Simulation summary

formula  space group  case  experiment  functional  result
NaLi3Sr2O4  Cm  -  -  SevenNet-0 (machine-learned potential)  G$_{H}$ 39.97 GPa; Young's modulus (Voigt–Reuss–Hill average) 99.44 GPa; highest Γ-point phonon frequency of the simulation cell 517.3 cm⁻¹; mixing energy relative to Na$_{2}$SrO$_{2}$ and Li$_{2}$SrO$_{2}$ in the P$\bar{3}$m1 structure 18.46 meV/atom; Voigt-Reuss-Hill Poisson ratio ν$_{VRH}$ 0.244; longitudinal wave velocity of the polycrystalline aggregate 5.775 km s⁻¹
FeCo2Ga  Fm-3m  +1.5% uniaxial strain along [111]  unstrained FeCo2Ga (Fm-3m): saturation moment per atom = 1.29 μB  r2SCAN meta-GGA  net spin moment 1.30 μB/atom